Simulation summary

Compound & Symmetry & Method & Spin moment of Ru [μB] \\
\hline
ruthenium oxide & Pa3̄ & PBE+D3 & 0.00 \\
layered perovskite SRO214 & - & r²SCAN & 1.09 \\